Simulation summary

r2SCAN meta-GGA run on orthorhombic AgZn6Ga2 (#71) finished: interband ε2 at 0.5 eV = 50, interband ε2 at 0.75 eV = 57, interband ε2 at 1 eV = 44, interband ε2 at 1.25 eV = 37, interband ε2 at 1.5 eV = 36, interband ε2 at 2 eV = 40
r2SCAN+rVV10 run on Ba3GeSe4 (Pmn21) finished: electron DOS effective mass = 1.5 mₑ, 300 K effective density of conduction-band states NC = 4.5e+19 cm^-3, ΔE to next CB = 0.00 eV, effective mass of holes = 1.5 mₑ, hole DOS mass mdh = 2.8 mₑ, effective density of states in the valence band at 300 K = 1.2e+20 cm^-3
HSE06 hybrid DFT run on trigonal PaV(PO4)2 (#164) finished: maximum absolute local magnetic moment on V (atomic-sphere integration) = 2.22 μ_B, maximum absolute local magnetic moment on Pa (atomic-sphere integration) = 0.89 μ_B
r2SCAN meta-GGA run on Y3Al2Ge4 (P-1) finished: C_abs/V of a small sphere in water (400–700 nm) = 12 μm²/μm³, C_abs/V of a small sphere in water (700–1350 nm) = 4.3 μm²/μm³
r2SCAN+rVV10 run on BaNpCl6 (R-3) finished: average volume per atom = 31.8 Å³/atom
r2SCAN meta-GGA run on tetragonal MoNi14Cu (#123) finished: shortest Ni–Ni distance = 2.46 Å, Mo–Ni nearest-neighbor distance = 2.49 Å, Ni–Cu nearest-neighbor distance = 2.49 Å
r2SCAN meta-GGA run on tetragonal La2Ni4InGe3 (#115) finished: occupation n_5d per La atom = 2.2, EF-referenced center of mass of the occupied La 5d partial DOS = -2.65 eV, occupation n_4f per La atom = 0.2, EF-referenced center of mass of the occupied La 4f partial DOS = -1.77 eV, occupation n_3d per Ni atom = 8.9, EF-referenced center of mass of the occupied Ni 3d partial DOS = -1.84 eV
r2SCAN+rVV10 run on orthorhombic Cs2KAlSb2 (#72) finished: electron DOS effective mass = 0.86 mₑ, 300 K effective density of conduction-band states NC = 2e+19 cm^-3, ΔE to next CB = 0.17 eV, effective mass of holes = 1.2 mₑ, hole DOS mass mdh = 1.8 mₑ, effective density of states in the valence band at 300 K = 6.1e+19 cm^-3